crystal & symmetry & theory & electron band mass [m_0] \\
\hline
LaBN2 & R-3c & r2SCAN & 0.90 \\
AgAl5Se8 & P-42m & r2SCAN+rVV10 & 0.30 \\
NaU₃O₈ (sodium uranium oxide) & P6̄2m, no. 189 & r2SCAN+U & 4.70 \\
NaYO₂ (sodium yttrium oxide) & R3̄m, no. 166 & r2SCAN & 0.88 \\
Ba(VO)2(HSeO3)2(SeO3)2 & P21/c & r2SCAN+U & 7.50 \\
LiTlCe2S4 & Cmcm & r2SCAN+rVV10 & 1.30 \\
RuAs₄ (ruthenium arsenide) & P2₁/c, no. 14 & r2SCAN & 0.52 \\
C19H15NO3S & P-1 & r2SCAN+rVV10 & 5.50 \\
Na2Sr3PbO6 & C2/m & r2SCAN & 0.46 \\
BiSiTe₃ & R3̄, no. 148 & r2SCAN+rVV10 & 0.17 \\
(H₃O)Br·2H₂O & P1, no. 1 & r2SCAN+rVV10 & 0.43 \\
Ba₂KP₅O₁₅ & Pc, no. 7 & r2SCAN & 0.54 \\
LaSiAs3 & Pna21 & r2SCAN & 0.45 \\
SrCaCd₂O₄ (strontium calcium cadmium oxide) & Cmmm, no. 65 & r2SCAN & 0.20 \\
ScRb₃Sb₂Te₆ & C2/m, no. 12 & r2SCAN+rVV10 & 0.55 \\
MnSb4S7 & C2/m & r2SCAN+rVV10 & 0.25 \\
AuLaTeS & Pbcm, no. 57 & r2SCAN+rVV10 & 0.58 \\
RbY₃F₁₀ (rubidium yttrium fluoride) & Fm3̄m, no. 225 & r2SCAN & 1.40 \\
C₁₀H₁₁BrO₃ & Cc, no. 9 & r2SCAN+rVV10 & 19.00 \\
MnOHCl & Pnma, no. 62 & r2SCAN+U+rVV10 & 0.39 \\
Pb₂CuNpO₈ (lead copper neptunium oxide) & C2/m, no. 12 & r2SCAN & 0.87 \\
C₂H₁₄Mn₂N₂O₁₀P₂ & P1, no. 1 & r2SCAN+U+rVV10 & 0.73 \\
Sr₃Sn₂As₄ (strontium tin arsenide) & P2₁/c, no. 14 & r2SCAN+rVV10 & 0.55 \\
TiMn₂NiLi₂O₈ & C2/m, no. 12 & r2SCAN+U & 2.90 \\
AlSbO₄ (aluminum antimonate) & Pnc2, no. 30 & r2SCAN & 0.34 \\
SrGeF4 & P4/nmm & r2SCAN+rVV10 & 0.80 \\
Rb₃TiSe₃ (rubidium titanium selenide) & C2/m, no. 12 & r2SCAN+rVV10 & 1.20 \\
AmNa₂IO₆ & R3̄, no. 148 & r2SCAN & 4.90 \\
Ba₅Bi₂O₁₀ (barium bismuth oxide) & Cc, no. 9 & r2SCAN & 0.74 \\
MgTi₈O₁₆ (magnesium titanium oxide) & P1, no. 1 & r2SCAN+U & 6.30 \\
InAsSe₃S & P1, no. 1 & r2SCAN+rVV10 & 0.73 \\
MnMgP₂O₇ & C2, no. 5 & r2SCAN+U & 0.56 \\